{"formula": "ordered Zr0.5Ti0.5Ge0.5Si1.5", "sg": "C2", "xc": "PET-OMat-S (machine-learned potential)", "remark": "without LO-TO splitting", "highest zone-center phonon frequency [cm⁻¹]": 377}
{"formula": "beta′-ZnAu", "case": "+1.5% shear deformation between [001] and [110]", "xc": "MACE-MPA-0 (machine-learned potential)", "lowest optical phonon at the zone centre (negative if imaginary) [cm⁻¹]": 118.8}
{"formula": "ordered AlP0.2As0.4Sb0.4", "sg": "R3m", "xc": "r2SCAN", "formation energy [eV per atom]": -0.44}
{"formula": "Au3AgSn4", "sg": "R3", "case": "+0.5% biaxial strain in the (0001) plane", "xc": "PBE", "density of states within about 0.2 eV of the Fermi level [states/eV per atom]": 0.459, "energy relative to the unstrained cell [meV/atom]": 0.215, "mean in-plane stress, positive in tension [GPa]": 0.339}